Computed values

r2SCAN+rVV10 gives V_W near the a-Al₂O₃/1L-WSe₂ interface (3.2 Å into monolayer WSe₂ from interface 2, site bonded to 6 Se) (remark: one site in one model; the carrier is trapped on other atoms nearby; the same calculation in HSE06 missed its lab check) a defect level (0/-1) above the valence band edge of monolayer WSe₂ of 0.35 eV.

TASK predicts that V_O near the a-HfO₂/1L-WSe₂ interface (interface 1, depth 3.2 Å into a-HfO₂, 3 hafnium neighbors) (remark: one site in one model; one charge is only metastable; a nearby site is lower; a lower state of another sort isn't counted; the defect moves or rebonds away from this site; a lower structure may be missing; the same calculation in HSE06 missed its lab check) has a defect level (+2/+1) above the valence band edge of monolayer WSe₂ of 1.51 eV.